First-principles data

Formula & Symmetry & System & Method & Result \\
\hline
orthorhombic NiPdSi2 & Pmc2_1, no. 26 & Zr in dilute solid solution & r²SCAN & solution energy of Zr relative to its pure element -0.13 eV; solution energy of Zr at the solubility limit 2.16 eV; V(cell with one Zr solute) − V(pristine cell) 8.2 Å3 \\
monoclinic BaSc2F8 & C2, no. 5 & - & r2SCAN+rVV10 & magnetic moment per atom 0.00 μ_B/atom \\